Simulation summary

formula  space group  system  theory  remark  result
ZnInGaO4  No. 160  Be_In, ordered approximant, charge state q = -1, with Be off-centering  PBEsol  its small supercell probably lowers the symmetry  smallest eigenvalue of the on-site force-constant matrix of Be 5.3 eV/Å²; Be self-force constant in the principal direction of intermediate stiffness 13.8 eV/Å²; Be self-force constant along the stiffest principal axis 13.9 eV/Å²
bare CoSi2(111), ending in a Si-Co-Si trilayer  -  C atom (bonded to H, N and C; one of 2 alike) of intact adsorbed pyridine, coverage 0.91 per nm²  r2SCAN+rVV10  -  interatomic distance between bonded C and H atoms 1.08 angstrom; interatomic distance between bonded C and N atoms 1.35 angstrom; C–C bond length 1.38 angstrom; height z (z = 0 at the top heavy atom of the adsorbate-free surface) 2.6 angstrom
gas-phase dissociative electron attachment e⁻ + Mo(O)MeCl → Mo(O)Me + Cl⁻  -  -  B2GP-PLYP-D3(BJ)//ωB97X-D3(BJ)  not checked against measurements  thermochemical threshold Eth(0 K) 1.20 eV
ionizing electron–AlF3(CO) collision producing AlF3 + CO⁺ + 2e in the gas phase  -  -  CCSD(T)//ωB97X-D3(BJ)  not checked against measurements  thermochemical threshold Eth(0 K) 14.58 eV